Task: estimate the r²SCAN+D3(BJ) result for ordered Sn0.25Ge0.5Si0.25O2 [C2/m, no. 12] (-3% biaxial strain in the (001) plane).
Answer: mean electron effective mass 0.33 m_e